DFT results

Crystal  Symmetry  Functional  Calculated band gap in the semiconducting spin channel [eV]
BaSrFeO4  Cmcm  r2SCAN+U  1.54